Within SevenNet-l3i5 (machine-learned potential), Ca2PtP (Amm2) is found to have a formation energy of -1.08 eV atom⁻¹. MnFe6PtNi2 (P4mm) was studied in GGA-PBEsol (remark: doubtful: it relaxed to a cell whose proportions differ from the given one's by over 8%), where its formation energy equals 0.01 eV atom⁻¹.